DFT results

* LaCuSe2 (P21/c): r²SCAN+rVV10 (remark: may be too low, without LO-TO splitting) max. phonon frequency 240 cm⁻¹
* triclinic Ba₂GaF₈ (P-1, No. 2): DFT (r2SCAN) (remark: has imaginary modes; may be too low, without LO-TO splitting) max. phonon frequency 531 cm⁻¹
* orthorhombic MnFeSiO₄ (Pnma, No. 62): r²SCAN+U max. phonon frequency 1019 cm⁻¹, maximum longitudinal phonon frequency at the Gamma point 1019 cm⁻¹, average phonon frequency 406 cm⁻¹, Debye temperature from the first moment of the phonon density of states 779 K, maximum phonon gap width Δω_max 229 cm⁻¹, ZPVE 75.5 meV/atom
* orthorhombic LaGaOS₂ (Pca2₁, No. 29): DFT (r2SCAN) max. phonon frequency 522 cm⁻¹, maximum longitudinal phonon frequency at the Gamma point 522 cm⁻¹, average phonon frequency 233 cm⁻¹, Debye temperature from the first moment of the phonon density of states 448 K, maximum phonon gap width Δω_max 23 cm⁻¹, ZPVE 43.4 meV/atom
* rhombohedral HfH₂S (R3m, No. 160): DFT (r2SCAN) max. phonon frequency 1506 cm⁻¹, maximum longitudinal phonon frequency at the Gamma point 1487 cm⁻¹, average phonon frequency 667 cm⁻¹, Debye temperature from the first moment of the phonon density of states 1280 K, maximum phonon gap width Δω_max 344 cm⁻¹, ZPVE 124.1 meV/atom
* trigonal Pt₂In₃ (P-3m1, No. 164): DFT (r2SCAN) max. phonon frequency 188 cm⁻¹, average phonon frequency 109 cm⁻¹, Debye temperature from the first moment of the phonon density of states 210 K, maximum phonon gap width Δω_max 0 cm⁻¹, ZPVE 20.3 meV/atom, gravimetric heat capacity at constant volume (298 K) 0.165 J g⁻¹ K⁻¹
* orthorhombic Ba₂FeSbS₅ (Pnma, No. 62): r²SCAN+rVV10 max. phonon frequency 402 cm⁻¹, maximum longitudinal phonon frequency at the Gamma point 402 cm⁻¹, average phonon frequency 173 cm⁻¹, Debye temperature from the first moment of the phonon density of states 332 K, maximum phonon gap width Δω_max 26 cm⁻¹, ZPVE 32.2 meV/atom
* rhombohedral K₂Hf₃OF₁₂ (R-3m, No. 166): DFT (r2SCAN) max. phonon frequency 701 cm⁻¹, maximum longitudinal phonon frequency at the Gamma point 700 cm⁻¹, average phonon frequency 282 cm⁻¹, Debye temperature from the first moment of the phonon density of states 542 K, maximum phonon gap width Δω_max 100 cm⁻¹, ZPVE 52.5 meV/atom
* tetragonal zinc diphosphide: DFT (r2SCAN) max. phonon frequency 481 cm⁻¹, average phonon frequency 265 cm⁻¹, Debye temperature from the first moment of the phonon density of states 509 K, maximum phonon gap width Δω_max 55 cm⁻¹, ZPVE 49.3 meV/atom, gravimetric heat capacity at constant volume (298 K) 0.502 J g⁻¹ K⁻¹ [expt.: Debye temperature 465 K (α)]
* tetragonal Zn₂GeSiAs₄ (I-42m, No. 121): DFT (r2SCAN) (remark: may be too low, without LO-TO splitting) max. phonon frequency 406 cm⁻¹
* MgV2O4 (Cm): r²SCAN+U max. phonon frequency 726 cm⁻¹, maximum longitudinal phonon frequency at the Gamma point 723 cm⁻¹, average phonon frequency 388 cm⁻¹, Debye temperature from the first moment of the phonon density of states 745 K, maximum phonon gap width Δω_max 0 cm⁻¹, ZPVE 72.2 meV/atom
* monoclinic K₂Cd₂O₃ (P2₁/c, No. 14): DFT (r2SCAN) max. phonon frequency 587 cm⁻¹, maximum longitudinal phonon frequency at the Gamma point 587 cm⁻¹, average phonon frequency 211 cm⁻¹, Debye temperature from the first moment of the phonon density of states 405 K, maximum phonon gap width Δω_max 31 cm⁻¹, ZPVE 39.3 meV/atom
* In2Se3 (R-3c): r²SCAN+rVV10 (remark: may be too low, without LO-TO splitting) max. phonon frequency 216 cm⁻¹
* monoclinic GaC₄N₂H₄Cl₃ (C2/c, No. 15): r²SCAN+rVV10 max. phonon frequency 3208 cm⁻¹, average phonon frequency 884 cm⁻¹, Debye temperature from the first moment of the phonon density of states 1695 K, maximum phonon gap width Δω_max 1551 cm⁻¹, ZPVE 164.4 meV/atom, gravimetric heat capacity at constant volume (298 K) 0.687 J g⁻¹ K⁻¹
* Cu3GeO2(PO4)2 (P21/m): DFT (r2SCAN) max. phonon frequency 1149 cm⁻¹, maximum longitudinal phonon frequency at the Gamma point 1149 cm⁻¹, average phonon frequency 453 cm⁻¹, Debye temperature from the first moment of the phonon density of states 870 K, maximum phonon gap width Δω_max 113 cm⁻¹, ZPVE 84.3 meV/atom
* orthorhombic BaDyCuTe₃ (Cmcm, No. 63): r²SCAN+rVV10 max. phonon frequency 173 cm⁻¹, maximum longitudinal phonon frequency at the Gamma point 173 cm⁻¹, average phonon frequency 98 cm⁻¹, Debye temperature from the first moment of the phonon density of states 188 K, maximum phonon gap width Δω_max 0 cm⁻¹, ZPVE 18.2 meV/atom
* tetragonal Mg₄MnTe₄Se (I-4, No. 82): r²SCAN+rVV10 max. phonon frequency 302 cm⁻¹, maximum longitudinal phonon frequency at the Gamma point 295 cm⁻¹, average phonon frequency 159 cm⁻¹, Debye temperature from the first moment of the phonon density of states 306 K, maximum phonon gap width Δω_max 52 cm⁻¹, ZPVE 29.6 meV/atom
* orthorhombic GdYScSbO₇ (Imma, No. 74): DFT (r2SCAN) max. phonon frequency 814 cm⁻¹, average phonon frequency 350 cm⁻¹, Debye temperature from the first moment of the phonon density of states 672 K, maximum phonon gap width Δω_max 10 cm⁻¹, ZPVE 65.1 meV/atom, gravimetric heat capacity at constant volume (298 K) 0.404 J g⁻¹ K⁻¹
* MoPt2-type WPt₂: DFT (r2SCAN) max. phonon frequency 198 cm⁻¹, average phonon frequency 134 cm⁻¹, Debye temperature from the first moment of the phonon density of states 256 K, maximum phonon gap width Δω_max 0 cm⁻¹, ZPVE 24.9 meV/atom, gravimetric heat capacity at constant volume (298 K) 0.126 J g⁻¹ K⁻¹
* trigonal LiInMo₃O₈ (P3m1, No. 156): r²SCAN+U max. phonon frequency 843 cm⁻¹, maximum longitudinal phonon frequency at the Gamma point 843 cm⁻¹, average phonon frequency 412 cm⁻¹, Debye temperature from the first moment of the phonon density of states 790 K, maximum phonon gap width Δω_max 51 cm⁻¹, ZPVE 76.6 meV/atom
* trigonal ZnC₂O₄·4H₂O (P3₁21, No. 152): r²SCAN+rVV10 max. phonon frequency 3686 cm⁻¹, maximum longitudinal phonon frequency at the Gamma point 3686 cm⁻¹, average phonon frequency 1004 cm⁻¹, Debye temperature from the first moment of the phonon density of states 1927 K, maximum phonon gap width Δω_max 1554 cm⁻¹, ZPVE 186.8 meV/atom
* CuInSeS (Cc): DFT (r2SCAN) (remark: may be too low, without LO-TO splitting) max. phonon frequency 311 cm⁻¹
* AuGaSe2 (Cc): r²SCAN+rVV10 max. phonon frequency 281 cm⁻¹, maximum longitudinal phonon frequency at the Gamma point 281 cm⁻¹, average phonon frequency 141 cm⁻¹, Debye temperature from the first moment of the phonon density of states 270 K, maximum phonon gap width Δω_max 33 cm⁻¹, ZPVE 26.2 meV/atom
* triclinic NiGaO₃ (P-1, No. 2): r²SCAN+U max. phonon frequency 708 cm⁻¹, average phonon frequency 393 cm⁻¹, Debye temperature from the first moment of the phonon density of states 754 K, maximum phonon gap width Δω_max 0 cm⁻¹, ZPVE 73.1 meV/atom, gravimetric heat capacity at constant volume (298 K) 0.519 J g⁻¹ K⁻¹
* cubic Ta₆Co₁₆Si₇ (Fm-3m, No. 225): DFT (r2SCAN) max. phonon frequency 492 cm⁻¹, average phonon frequency 246 cm⁻¹, Debye temperature from the first moment of the phonon density of states 472 K, maximum phonon gap width Δω_max 40 cm⁻¹, ZPVE 45.7 meV/atom, gravimetric heat capacity at constant volume (298 K) 0.285 J g⁻¹ K⁻¹
* orthorhombic Zn₂SiO₅ (Imm2, No. 44): DFT (r2SCAN) max. phonon frequency 1113 cm⁻¹, maximum longitudinal phonon frequency at the Gamma point 1113 cm⁻¹, average phonon frequency 424 cm⁻¹, Debye temperature from the first moment of the phonon density of states 813 K, maximum phonon gap width Δω_max 156 cm⁻¹, ZPVE 78.8 meV/atom
* rhombohedral Al₃O₃(PO₄) (R3m, No. 160): DFT (r2SCAN) max. phonon frequency 1275 cm⁻¹, maximum longitudinal phonon frequency at the Gamma point 1275 cm⁻¹, average phonon frequency 526 cm⁻¹, Debye temperature from the first moment of the phonon density of states 1010 K, maximum phonon gap width Δω_max 126 cm⁻¹, ZPVE 97.9 meV/atom
* SrAlO(BO3) (Pccn): DFT (r2SCAN) max. phonon frequency 1411 cm⁻¹, maximum longitudinal phonon frequency at the Gamma point 1411 cm⁻¹, average phonon frequency 499 cm⁻¹, Debye temperature from the first moment of the phonon density of states 957 K, maximum phonon gap width Δω_max 237 cm⁻¹, ZPVE 92.7 meV/atom
* hcp yttrium: DFT (r2SCAN) max. phonon frequency 151 cm⁻¹, average phonon frequency 110 cm⁻¹, Debye temperature from the first moment of the phonon density of states 210 K, maximum phonon gap width Δω_max 0 cm⁻¹, ZPVE 20.4 meV/atom, gravimetric heat capacity at constant volume (298 K) 0.274 J g⁻¹ K⁻¹ [expt.: Debye temperature 256 K (hexagonal, low-temperature value)]
* orthorhombic Cs₂Ni₃S₄ (Fmmm, No. 69): DFT (r2SCAN) max. phonon frequency 375 cm⁻¹, average phonon frequency 199 cm⁻¹, Debye temperature from the first moment of the phonon density of states 382 K, maximum phonon gap width Δω_max 16 cm⁻¹, ZPVE 37.0 meV/atom, gravimetric heat capacity at constant volume (298 K) 0.357 J g⁻¹ K⁻¹
* monoclinic K₃VO₃S (P2₁/m, No. 11): DFT (r2SCAN) max. phonon frequency 925 cm⁻¹, maximum longitudinal phonon frequency at the Gamma point 925 cm⁻¹, average phonon frequency 266 cm⁻¹, Debye temperature from the first moment of the phonon density of states 510 K, maximum phonon gap width Δω_max 354 cm⁻¹, ZPVE 49.4 meV/atom
* trigonal AgMgRhF₆ (P-31c, No. 163): DFT (r2SCAN) max. phonon frequency 571 cm⁻¹, average phonon frequency 284 cm⁻¹, Debye temperature from the first moment of the phonon density of states 544 K, maximum phonon gap width Δω_max 47 cm⁻¹, ZPVE 52.7 meV/atom, gravimetric heat capacity at constant volume (298 K) 0.535 J g⁻¹ K⁻¹